Simulation summary

According to PBEsol+DMFT at 600 K with a fixed double counting, CoFeTaSi in F-43m (double counting: fixed, kelvin: 600) has a spectral weight on magnetic ions normalised to the total at the poorer edge of the DMFT energy gap, assigned 0 if there is no gap or a broad band sets it of 0.0 %.